First-principles data

LuHBrI in P-3m1 by optB88-vdW (remark: without LO-TO splitting) => highest zone-center phonon frequency 1039 cm⁻¹
ordered K0.5Rb0.5CdRhCl6 in C2 by PET-OMat-S (machine-learned potential) (remark: without LO-TO splitting) => highest zone-center phonon frequency 306 cm⁻¹
ordered In0.6Ga0.4Sb0.8As0.2 in I-4m2 by PET-OMat-S (machine-learned potential) (remark: without LO-TO splitting) => highest zone-center phonon frequency 203 cm⁻¹
GdPd2Ga3 in P6/mmm by DFT-HSE06 (remark: without LO-TO splitting) => highest zone-center phonon frequency 266 cm⁻¹
RbLaSe2 in R-3m by DFT-PBEsol (remark: without LO-TO splitting) => highest zone-center phonon frequency 163 cm⁻¹
NaAlSe2 in P-3m1 by DFT-HSE06 (remark: without LO-TO splitting) => highest zone-center phonon frequency 391 cm⁻¹
ordered Cd0.2Zn0.8O in I4/mmm by DFT-PBEsol (remark: without LO-TO splitting) => highest zone-center phonon frequency 515 cm⁻¹
GdAuOSe in P4/nmm by SevenNet-0 (machine-learned potential) (remark: without LO-TO splitting) => highest zone-center phonon frequency 467 cm⁻¹
antiperovskite La3InN, biaxial ε_∥ = +4.5%, (001) plane by DFT-PBEsol (remark: without LO-TO splitting) => highest zone-center phonon frequency 347 cm⁻¹
AgAl7 in Fm-3m by EAM (force field) (remark: without LO-TO splitting) => highest zone-center phonon frequency 300 cm⁻¹
TiNi2Al5 in P2/m by MACE-MPA-0 (machine-learned potential) (remark: without LO-TO splitting) => highest zone-center phonon frequency 351 cm⁻¹
Au2CuIn in I-4m2 by PET-OMAD-S (machine-learned potential) (remark: without LO-TO splitting) => highest zone-center phonon frequency 153 cm⁻¹